We ran PBEsol+DMFT on Sc4RhCu3 [P4/mmm] and found that its maximum dynamically screened moment of a d shell in the paramagnetic state is 0.061 Bohr magnetons, its largest unscreened (instantaneous) d-shell local moment is 1.179 Bohr magnetons and its quasiparticle mass enhancement is 1.017.
When H4Pb2CuO4Cl2 [P4mm] is calculated with PBEsol+DMFT, the maximum dynamically screened moment of a d shell in the paramagnetic state is 0.881 Bohr magnetons and the largest unscreened (instantaneous) d-shell local moment is 0.946 Bohr magnetons.